DFT results

compound	space group	case	method	remark	result	expt.
ScGaAlN3	Imm2	(010) surface, 6.6 Å film	GGA-PBE	-	surface formation energy 0.93 J m⁻²	-
V2CO (11-20)	R-3m	4.4 Å thick film	GGA-PBE	-	work function Φ 3.97 eV	-
Ga2TeSe	-	two-dimensional crystal	PET-OMAD-S (machine-learned potential)	-	highest Gamma-point phonon wavenumber of the calculated cell 284.8 cm-1	-
In5P2As2Sb	I-4m2	-	GGA-PBEsol	doubtful	Hill-averaged shear modulus GH 25.75 GPa; Young's modulus (Voigt–Reuss–Hill average) 67.02 GPa; elastic tensor component C11 94.72 GPa; elastic tensor component C12 29.83 GPa; elastic tensor component C13 44.28 GPa; elastic tensor component C33 79.88 GPa	-
Pb2SnS3	P-3m1	-	GGA-PBE	-	a-axis lattice constant 4.212 angstrom; c-axis lattice parameter 10.33 angstrom	-
magnesium metasilicate (001)	C2/m	11.1 Å thick film	SevenNet-0+D3(BJ) (machine-learned potential)	-	surface formation energy 1.76 J m⁻²	-
wurtzite cadmium telluride (11-20)	P63mc	11.5 Å thick film	DFT-LDA	doubtful: it includes the strain energy of another functional's geometry	surface formation energy 0.31 J m⁻²	-
WC-type NbN	P-6m2	(11-20) surface, 7.3 Å film	r2SCAN meta-GGA	-	mean distance to the closest neighbouring atom 2.144 angstrom; slab thickness between the outermost nuclei 5.721 angstrom; minimum distance between any two atoms 2.053 angstrom	-
WS2	-	Br substituting for S in a sheet, 1 in 24	GGA-PBE	-	computed widest band gap in the vicinity of the Fermi level 1.641 eV; computed E_LUMO − E_HOMO 0.000 eV	-
TiGeSi2N4O2	P1	-	MACE-MPA-0+D3(BJ) (machine-learned potential)	-	ΔHf -1.48 eV/atom	-
SrCaHfGeO6	F-43m	-	r2SCAN meta-GGA	doubtful	hole effective mass (harmonic mean over directions) 1.184 m0	-
HfO2	P42/nmc	(100) surface, 8.9 Å film	GGA-PBEsol	-	VBM depth below vacuum 5.09 eV	-
Ga3N2As	P3m1	-	LAK	-	mean density of states in a window of roughly ±0.4 eV centred on EF 0.077 states/eV per atom	-
rh-indium oxide	-	Si incorporated on the In sublattice, doped with 12.5% silicon	GGA-PBEsol	-	a-axis lattice constant 5.435 angstrom; c-axis lattice parameter 14.40 angstrom; average nearest-neighbor distance at the 6-coordinate dopant site 1.865 angstrom; ΔV_atom/V_atom -4.007 %	-
Sc2Nb2BC	Cm	Hf incorporated on the Sc sublattice (site 3 of 3), doped with 25% hafnium	GGA-PBE	-	a-axis lattice constant 11.18 angstrom; b 6.494 angstrom; c-axis lattice parameter 6.467 angstrom; average nearest-neighbor distance at the 3-coordinate dopant site 2.321 angstrom; ΔV_atom/V_atom -0.722 %	-
cubic strontium titanate	Pm-3m	Ba incorporated on the Sr sublattice, 1/8 substitution	GGA-PBEsol	-	a-axis lattice constant 3.904 angstrom; average nearest-neighbor distance at the 12-coordinate dopant site 2.797 angstrom; ΔV_atom/V_atom 0.861 %	-
TaNbC2	R-3m	(11-20) surface, 7.9 Å film	GGA-PBE	-	mean density of states in a window of roughly ±0.2 eV centred on EF 0.488 states/eV per atom	-
NbWSe2S2	P3m1	-	GGA-PBE	-	mean density of states in a window of roughly ±0.4 eV centred on EF 0.382 states/eV per atom	-
antimony selenide	Pnma	two-dimensional crystal, 4-layer stack	DFT-LDA	-	electron affinity χ 4.55 eV	Sb2Se3 (Pnma): electron affinity 4.15 eV
Ga3AsSb2 (100)	I-4m2	4.2 Å thick film	PBE+D3(BJ)	-	VBM depth below vacuum 4.76 eV	-
GeSb2Se4	R3m	neutral Sb-on-Ge antisite defect, 28-atom supercell	rev-vdW-DF2	-	mean radial displacement of the defect's first coordination shell (positive outward) 0.065 angstrom; maximum atomic displacement in the host lattice 0.073 angstrom	-
SnSb2Te4	R-3m	two-dimensional crystal, 2-layer stack	MS2	-	electron affinity χ 4.37 eV	-
BiSbTe3	C2/m	two-dimensional crystal, 1 monolayer	DFT-LDA	-	computed minimum direct band gap 0.999 eV	-
indium gallium zinc oxide	R3m	neutral missing Ga atom, 28-atom supercell	GGA-PBEsol	-	mean radial displacement of the defect's first coordination shell (positive outward) 0.169 angstrom; maximum atomic displacement in the host lattice 0.429 angstrom	-